Calculated properties

## barium bismuth uranium sulfide (BaBi2US6) (R-3, no. 148)
r²SCAN+rVV10 results
nearest neighbours (U–S): 2.71 Å
nearest neighbours (Bi–S): 2.74 Å
nearest neighbours (Ba–S): 3.11 Å

## Ba5SrCa5 intermetallic (P-6m2, no. 187)
r2SCAN meta-GGA results
magnetic moment: 0.00 μB/atom